{"compound": "HfScRu", "space_group": "Pmma", "system": "2 + 2 superlattice", "method": "r2SCAN", "mean Sc–neighbor distance (8 nearest neighbors) [angstrom]": 3.002}